With DFT-PBEsol, we obtain for InRb2CsCl6 (space group R3, rhombohedral) a Hill shear modulus of 5.07 GPa, an E_Hill of 13.68 GPa, a single-crystal elastic constant C11 of 25.39 GPa, a single-crystal elastic constant C12 of 15.65 GPa and a single-crystal elastic constant C13 of 12.07 GPa.
Calculations on NiCo2Si3P6 (space group C2, monoclinic) with MACE-MPA-0 (machine-learned potential) yield a K_0 of 92 GPa.
With DFT-HSE06, we obtain for PtRhWV (space group Pmmm, orthorhombic) (remark: without LO-TO splitting) a highest optical phonon frequency at Γ of 244 1/cm.
Calculations on TiVW2 (space group F-43m) with PET-OMAD-S (machine-learned potential) yield a lowest ω_opt(Γ) (< 0 if imaginary) of 158.8 1/cm.